Simulation summary

- TiCuGe (P4/nmm): r2SCAN+SOC calculated energy gap 0.00 eV
- Ga3Al3TeSe2S3 (P31m), +2% biaxial strain in the (0001) plane, other dimensions held: r2SCAN+D3(BJ) calculated energy gap 1.70 eV
- CuAl6Si2 (P-62m): HSE calculated energy gap 0.00 eV
- AuSnSb (P3m1), at 3 GPa: HSE calculated energy gap 0.00 eV